Computed values

α-cristobalite SiO2(101) slab with single (Q3) silanols at a coverage of 4.9 nm⁻², C atom (in C8H12HfNO2; bonded to H, 2 C and Hf; one of 5 alike) of the adsorbed product of the step O-Hf(C5H5)(NMe2)2* + HCOOH → O-Hf(C5H5)(NMe2)(O2CH)* + HNMe2 (earlier: HfCp(NMe2)3 binds at O-H and loses NMe2 as HNMe2), θ = 0.61 nm⁻² by PBEsol ΔSCF on r²SCAN+rVV10 geometries (remark: its lab check passed, but had no case like this; the product may have lower forms) → C 1s binding energy (referenced to the vacuum level of the adsorbate-free surface, calibrated to one measured line) 290.33 eV
Ru(0001), with a full layer of H in fcc hollows, C atom (in C8H25N4Ti, which has no bond to the surface; bonded to 3 H and N; one of 8 alike) of reacted Ti(NMe2)4 (turned into C8H25N4Ti (with H from the slab, with no bond to the surface)), coverage 0.99 per nm² by RPBE ΔSCF on r²SCAN+rVV10 geometries (remark: its lab check passed, but had no case like this; other products may be lower; the hole is probably overscreened in this small cell; a charge-transfer final state, so the main line may lie higher) → Fermi-referenced C 1s XPS binding energy calibrated to a single measured peak 286.78 eV